Calculated properties

* gas-phase ion-pair formation e⁻ + Nb(NtBu)Cl → NbCl⁻ + NtBu⁺ (rearranged) + e⁻: CCSD(T)//ωB97X-D3(BJ) (remark: not checked against measurements; some of this molecule's thresholds have a large triples correction; a ground state's spin is unsure) thermochemical threshold at 0 K 10.84 eV
* amorphous La2Si2O7, reaction La-O + CH3OH → La-OCH3 + H-O of one molecule with one La-O bond, at one 2.74 Å bond picked as typical, with the attacked La bonded to 7 O, and the leaving O to 4 La at angles of 94°, 105° and 133° to the bond: transition-state theory on r²SCAN+rVV10 (remark: not checked against measurements; a learned potential made the glass; other bonds change too; the search is unsure in glasses with a metal; no tunnelling or back reaction) log10 of the first-order rate constant in s⁻¹ at 400 °C for a molecule adjacent to the bond 11.4, log10 of the reaction rate per bond in s⁻¹ at 400 °C, in equilibrium with the gas at 1 bar -10.2, log10 of the first-order rate constant in s⁻¹ at 900 °C for a molecule adjacent to the bond 12.2, log10 of the reaction rate per bond in s⁻¹ at 900 °C, in equilibrium with the gas at 1 bar -4.6
* amorphous In-Ga-Zn-O (In:Ga:Zn = 1:1:4), O atom (neighbours Ga at 1.85 Å (which has 4 O), Zn at 1.89 Å (4 O), Zn at 1.92 Å (4 O)), defect-free, quenched sample 5, 1 eV broadening, energy scale calibrated to ZnO's measured peak: LAK with a full core hole on r²SCAN geometries (remark: such values missed their lab check; a learned potential made the glass) O K-edge onset energy (σ = 0.25 Mb) 532.21 eV, O K-edge XAS centroid (528–548 eV) 538.63 eV, oxygen K-edge absorption peak energy (1st of 3 peaks) 535.6 eV, O K-edge absorption peak energy (2nd of 3 peaks) 543.6 eV, hν at O K-edge XAS peak 3 of 3 546.3 eV
* an N dangling bond (backed by two Si) near the interface of Si3N4 on GaN(1-100), 3.4 Å into the amorphous Si3N4 from interface 2, total charge 0, reaction: N• + H2 → N-H + H: HISS (remark: one path at one site in one model; the released atom ends up bonded, not free; more than one step, with one saddle converged; not checked against measurements) E_TS − E(DB⁰) − E(H2, gas) 0.66 eV
* amorphous indium-gallium oxide (1:5 In:Ga), O atom (bonded to 3 Ga; 3.01 Å from the defect) at an O vacancy holding one H (charge +1; as H on metal; the missing O was bonded to 3 Ga; nearest metals Ga at 1.9 Å, Ga at 2.1 Å, Ga at 2.4 Å, Ga at 3.4 Å and Ga at 3.6 Å): HSE06 on r²SCAN geometries (remark: such values missed their lab check; a learned potential made the glass; includes a lasting rearrangement of the glass) ¹⁷O quadrupole coupling constant (C_Q) 3.20 MHz
* first-order saddle point on the gas-phase protolysis pathway from Mo(CH3O)2F4 + CH3OH to Mo(CH3O)3F3 + HF, singlet path: ωB97X-D3(BJ) breaking Mo–F bond length 2.42 Å, Mayer bond order (MBO) of the Mo–F bond being broken 0.41, breaking H–O bond length 1.22 Å, Mayer bond order (MBO) of the H–O bond being broken 0.41, r(Mo–O) for the bond being formed 2.07 Å, Mayer bond order (MBO) of the Mo–O bond being formed 0.68
* SiF4 adsorbed on Si-terminated Mo3Si(110) precovered with 14.8 F per nm², 1.35 nm² cell: rev-vdW-DF2 (remark: this method missed its lab check on clean surfaces; the surface itself rearranges; the layer rearranges into a lower form than its reference; may include a further rebuilding of the surface) adsorption energy (negative values indicate binding) -0.21 eV, ΔΔE_ads vs. clean surface (positive = weaker binding) 0.00 eV
* pristine β-Ga2O3(010), etch step *Ga + *OH + HBr(g) → *Ga-Br + H2O(g) (HBr turning OH into H2O; once the site has reacted with 1 HBr), 1.37 nm² cell: RPBE//r²SCAN+rVV10 (remark: not checked against measurements; includes a rearrangement after desorption; the surface is metastable, as it has a lower form) energy required to desorb the volatile reaction product 0.64 eV
* gas-phase protolysis MoHCp(CO)3 + HCl → MoHCl(CO)3 + CpH: ωB97X-D3(BJ) molar activation entropy from infinitely separated reactants along the singlet reaction path at 1 bar and 298 K -139.1 J/(mol K), ΔZPVE from the separated reactants to the singlet TS -1.0 kJ/mol
* TaN in P-62m, Si dissolved, rich limits set by the pure elements or spontaneous vacancies, ignoring other compounds: PBEsol on r²SCAN geometries (remark: not checked against measurements; may not be converged with the cell's size; this route is in doubt) Ta-rich equilibrium activation enthalpy of interstitial diffusion, with its most stable site as the zero of energy 6.95 eV, N-rich equilibrium activation enthalpy of interstitial diffusion, with its most stable site as the zero of energy 9.64 eV
* Pt in Fm-3m, freestanding 0.68-nm-thick (111)-oriented thin film, 3 atomic layers, with 7.5 F atoms/nm² adsorbed in an ordered layer on the top face, 300 K, current along [10-1]: PBEsol + non-self-consistent spin-orbit coupling (remark: not checked against measurements) Sharvin conductance per width G_Sh/W at a Fermi-level offset of -0.2 eV 11.4 G₀/nm, Sharvin conductance per width G_Sh/W at a Fermi-level offset of -0.1 eV 11.2 G₀/nm, Sharvin conductance per width G_Sh/W at a Fermi-level offset of +0.1 eV 11.3 G₀/nm, Sharvin conductance per width G_Sh/W at a Fermi-level offset of +0.2 eV 11.2 G₀/nm
* Mo in Im-3m, freestanding 1.18-nm-thick (111)-oriented thin film, 13 atomic layers, with 5.8 Cl atoms/nm² adsorbed in an ordered layer on the top face, 300 K, current along [1-21]: r²SCAN (remark: not checked against measurements) width-normalized ballistic conductance 6.40 G₀/nm, G_ballistic/A 0.419 ×10¹⁵ S/m², ballistic G/A as a fraction of the bulk value 0.351, electrical conductivity normalized to the bulk value for the same constant relaxation time 0.117, G_bal/G_bal,clean along the same crystal direction 0.886
* amorphous indium-zinc oxide (1:3 In:Zn), Zn atom (neighbours O at 1.95, 2.02 and 2.15 Å; H at 1.63 Å; nearest metal Zn at 3.09 Å; 1.63 Å from the defect) at two interstitial H from a split H2 (charge 0; as one H on metal and a hydroxyl; the metals nearest to either H are Zn at 1.6 Å, Zn at 1.7 Å, Zn at 2.5 Å, Zn at 2.5 Å and In at 2.7 Å): HSE06 ΔSCF on r²SCAN geometries (remark: not checked against measurements; a learned potential made the glass; includes a lasting rearrangement of the glass) Zn 2p chemical shift in binding energy, referenced to the average of all Zn sites in the defect-free film 0.26 eV
* Si, bismuth substitutional complexed with chlorine in an interstitial position (Bi_Si–Cl_i), net spin 1 μB at charge +1 and 0 μB at charge 0: HSE (remark: it has rearranged away from the named sites; one charge is never the lowest (negative U); the pair isn't bound at some charges; such values missed their lab check) structural relaxation energy of the q = +1 state from the atomic positions of the q = 0 state 0.13 eV, Huang–Rhys factor for lattice relaxation after the charge-state change 0 → +1, evaluated in charge state +1 14, ħΩ (charge +1, +1/0 configuration coordinate) 9 meV, structural relaxation energy of the q = 0 state from the atomic positions of the q = +1 state 0.13 eV, Huang–Rhys factor for lattice relaxation after the charge-state change +1 → 0, evaluated in charge state 0 14, ħΩ (charge 0, +1/0 configuration coordinate) 10 meV
* adsorbed NH2NH on Ru(0001) with preadsorbed CH3 at 5.9 per nm², 1.02 nm² cell: rev-vdW-DF2 shortest N-Ru distance (adsorbate N, surface Ru) 2.13 Å, d_N–H of the adsorbed species 1.03 Å, N–N bond length in the adsorbate 1.45 Å
* splitting of chemisorbed MoOI4 into adsorbed MoOI3 and an iodine adatom on Si-terminated Mo5Si3(110): optB88-vdW//rev-vdW-DF2 (remark: the same calculation in rev-vdW-DF2 missed its lab check) barrier height from the adsorbed reactant to the transition state 0.05 eV, E_TS relative to the gas-phase reactant -4.35 eV
* SiO2/Si0.25Ge0.75(001) with the substrate at its relaxed lattice constant, O atom (bonded to 2 Si at 1.61 Å with an angle of 135°; 3.5 Å from the defect's centre; 2.2 Å into the amorphous SiO2 from the interface) at a Ge dangling bond (backed by two Ge and one Si) with added F (charge 0; 0.2 Å into the amorphous SiO2 from the interface) in a stack: PBEsol ΔSCF on HSE06 geometries (remark: atoms' shifts narrowly missed their lab check; one small model of the interface; the alloy is an ordered stand-in) XPS binding-energy shift of O 1s from the same atom's defect-free value -0.10 eV, initial-state component of the O 1s CLS vs. the same atom in the defect-free cell -0.14 eV, final-state contribution to the O 1s core-level shift relative to the same atom without the defect 0.04 eV
* cubic BAs in F-43m, interstitial Co, in the lowest form on its migration path: DD-r²SCAN (remark: not checked against measurements) relaxation volume in charge state 0 7.9 Å3
* InGaZnO4 (amorphous, quench rate = 3 K/ps), Ga atom (with a share of the trapped electrons; neighbours O at 1.87, 1.90 and 1.91 Å; nearest metal Ga at 2.54 Å; 1.59 Å from the defect) at an O vacancy with one H 2.2 Å away (charge -1; as H on metal; the missing O was bonded to 2 Ga and 1 Zn; the metals nearest to the vacant site are Ga at 1.6 Å, Ga at 1.6 Å, Zn at 2.1 Å, Ga at 3.2 Å and Zn at 3.4 Å): r²SCAN (remark: such values missed their lab check; a learned potential made the glass; metals trap two of the electrons, and in HSE06 such forms are almost never as stable as charge +1) ⁷¹Ga C_Q -13.1 MHz, EFG asymmetry parameter η 0.88
* a-SiO2 (4.1 OH/nm²), band of the O-H stretch of OH bonded to Si (one mode per cell) at the reacting site before the step (O)2Hf(NEtMe)2* + H2O → (O)2Hf(NEtMe)(OH)* + HNEtMe (earlier: Hf(NEtMe)4 binds at O-H and loses NEtMe as HNEtMe, then the grafted group loses NEtMe as HNEtMe to another O-H), 1.5 nm² cell: r²SCAN+rVV10 (remark: such values missed their lab check in r2SCAN+rVV10; one small patch, and a learned potential made the glass) harmonic wavenumber 3827 1/cm, band position with Morse anharmonic correction 3643 1/cm, harmonic freq. (deuterated, H → D) 2786 1/cm
* HfSiO4 in I41/amd, titanium at the hafnium position complexed with hydrogen in an interstitial position (Ti_Hf–H_i), charge 0, spin 1/2, about C1 symmetry, nucleus: Ti with 8 O at 2.03 to 2.33 Å, part of the defect and with the most spin: PBEsol on HSE06 geometries (remark: not checked against measurements) nuclear quadrupole coupling constant C_Q of ⁴⁷Ti 65.5 MHz
* gaseous Pd(OH), name: hydroxopalladium: binary-encounter-Bethe (BEB) theory on G0W0 levels//ωB97X-D3(BJ) (remark: not checked against measurements) maximum of the total ionization cross section σ_ion(E) for electron collisions 9.39 Å², electron energy at the peak of the ionisation cross section 82 eV
* gaseous IrH(PF3), name: hydrido(trifluorophosphine)iridium: G0W0@ωB97X-D3(BJ)//ωB97X-D3(BJ) (remark: not checked against measurements) binding energy of occupied level 7 counted down from the HOMO, degenerate levels counted once 15.6 eV, binding energy of occupied level 8 counted down from the HOMO, degenerate levels counted once 16.1 eV, binding energy of occupied level 9 counted down from the HOMO, degenerate levels counted once 17.2 eV, binding energy of occupied level 10 counted down from the HOMO, degenerate levels counted once 18.6 eV, binding energy of occupied level 11 counted down from the HOMO, degenerate levels counted once 19.2 eV, binding energy of occupied level 12 counted down from the HOMO, degenerate levels counted once 22.4 eV
* free-standing (11-20) film of 8 cation layers cut from hexagonal (P-3m1) La2O3, indexed on a 3.9 × 3.9 × 6.1 Å cell, with 2 H2O taken up on each face per 41 Å² cell: LDA on r²SCAN+rVV10 geometries (remark: not checked against measurements) energy relative to bulk h-phase (P-3m1) and molecular H2O at 0 K -45.8 meV per cation